Computed values

rVV10 gives ZrNbSe4 in P2/m (remark: without LO-TO splitting) a top zone-centre optical mode of 262 1/cm.
PBEsol gives GaB4P4Sb in Imm2 (remark: without LO-TO splitting) a top zone-centre optical mode of 718 1/cm.
r²SCAN+D3(BJ) gives NaHTe in P2_1/m (remark: without LO-TO splitting) a top zone-centre optical mode of 2051 1/cm.
r2SCAN predicts that Al2In2N3As in Cmm2 (pressurized to 4.5 GPa) (remark: without LO-TO splitting) has a top zone-centre optical mode of 644 1/cm.
r2SCAN gives In2CO in R-3m (remark: without LO-TO splitting) a top zone-centre optical mode of 545 1/cm.
PBEsol gives Ni3S in Cmcm (+4.5% biaxial strain in (001), no Poisson relaxation) (remark: without LO-TO splitting) a top zone-centre optical mode of 371 1/cm.
PBEsol predicts that Au2Tl2Se3S in Amm2 (+1.2% [010] uniaxial strain) (remark: without LO-TO splitting) has a top zone-centre optical mode of 304 1/cm.
PET-MAD-S 1.6 (machine-learned potential) gives Cu4RhNb in F-43m (pressurized to 9 GPa) (remark: without LO-TO splitting) a top zone-centre optical mode of 426 1/cm.
PET-MAD-S 1.6 (machine-learned potential) predicts that AlPd2 in Cmc2_1 (cell parameters taken from Au2Al) (remark: without LO-TO splitting) has a top zone-centre optical mode of 252 1/cm.
LDA gives BiRu2Mn in Fm-3m (remark: without LO-TO splitting) a top zone-centre optical mode of 203 1/cm.
r2SCAN gives Li2TlAsI6 in R-3 (remark: without LO-TO splitting) a top zone-centre optical mode of 236 1/cm.
HSE06 gives Mo2Si in I4/mcm (remark: without LO-TO splitting) a top zone-centre optical mode of 475 1/cm.